Computed values

Q: What does HSE06 hybrid DFT give for the (1 0 0) surface plane of hemisodium phosphate (Na(H₃PO₄)(H₂PO₄)) (space group P2₁/c) (H termination above H and O, from the bulk band edges)?
A: The E_vac − E_VBM is 9.21 eV.

Q: What does r2SCAN with HSE06 band edges give for Ag1 Cu1 In2 S4 (space group I-42m) (remark: only lower bounds)?
A: The p-type pinning energy E_pin(p) − E_VBM is 0.01 eV and the n-type Fermi-level limit below the conduction band edge is -0.21 eV.